Simulation summary

YHfFe4 (F-43m)
functional: DFT (PBE)
formation energy: -0.18 eV/atom

iron(III) oxyfluoride (No. 63)
functional: r2SCAN+U
formation energy: -2.04 eV/atom